Simulation summary

According to AM05, Hf2MoC2N in Imm2 has an average DOS within approximately ±0.2 eV of the Fermi level of 0.365 states/eV per atom. According to DFT-r2SCAN, MgHgZn4Te6 in P3m1 has a me* of 0.10 m0. At the PET-OMat-S (machine-learned potential) level, CoRh3Sb4S4 in R3 shows a VRH shear modulus G of 71.33 GPa, a Young's modulus (Voigt–Reuss–Hill average) of 178.7 GPa, an elastic tensor component C11 of 211.5 GPa, an elastic tensor component C12 of 72.17 GPa, an elastic tensor component C13 of 79.10 GPa and an elastic tensor component C33 of 199.4 GPa. According to DFT-HSE06, Hf8NiAu3 in P4/mmm has a calculated band-gap energy of 0.0 eV. At the DFT-PBEsol level, Be2Zn5S7 in R3m (+2% biaxial strain in the (0001) plane) shows a directional harmonic mean hole mass ⟨1/mh*⟩⁻¹ of 0.526 m0, a strain energy of 6.734 meV per atom and a direction-averaged in-plane stress σip (positive for tension) of 3.110 GPa. At the DFT-r2SCAN level, MgAg2SiS2TeSe in Cc shows a ΔEf of -0.4 eV atom⁻¹. According to PET-OMat-S (machine-learned potential), Mg7Se5Te2 in R3m (+2% uniaxial strain along [11-20]) has an atomic volume of 29 A^3/atom. According to DFT-r2SCAN, TlMnOSe in P4/nmm has an average DOS within approximately ±0.2 eV of the Fermi level of 0.474 states/eV per atom, a spin polarization near the Fermi level of 81.57 % and a maximum local spin moment of 4.098 μ_B. At the PBEsol+DMFT level, α-MoB2 (-1% uniaxial strain along [1-100]) shows a largest lasting magnetic moment of any d shell in the paramagnetic regime of 0.147 μ_B, a largest instantaneous d-shell moment m_inst of 1.743 μ_B and a mass enhancement m*/m of 1.139. According to r²SCAN+SOC, MgYRh2Ge2 in P-3m1 has a ΔEf of -0.8 eV atom⁻¹. According to DFT-PBEsol, ScGeNO2 in Imma has a directional harmonic mean hole mass ⟨1/mh*⟩⁻¹ of 0.677 m0. According to sX-LDA, Li2BeSiTe4 in P1 (+4.5% biaxial strain in the (001) plane) has a calculated band-gap energy of 0.9 eV. According to PET-OMat-S (machine-learned potential), NaAl2S3I in Cm has a bulk modulus B of 25 GPa. According to rev-vdW-DF2, CoNiGa2 in P4/mmm (P4/mmm order with 33% unlike pairs) has an average DOS within approximately ±0.4 eV of the Fermi level of 0.503 states/eV per atom. According to GFN1-xTB (tight binding), Sn3GeSi8 in Cm (-2.25% uniaxial strain along [001]) has a strain energy of 2.517 meV per atom and a uniaxial stress (+ tensile, − compressive) of -1.470 GPa. At the DFT-HSE06 level, Ca2MgHg4Ga3 in P-4m2 shows an average DOS within approximately ±0.2 eV of the Fermi level of 0.333 states/eV per atom.